According to PBE+D3(BJ), a sheet of SbVS₄ in No. 10 (2-layer stack) (remark: doubtful) has a cleaving energy of 0.44 J/m^2.

According to PET-MAD-S 1.6+D3(BJ) (machine-learned potential), a sheet of SnPtS4 in P2/m (2 layers) has a cleaving energy of 0.39 J/m^2.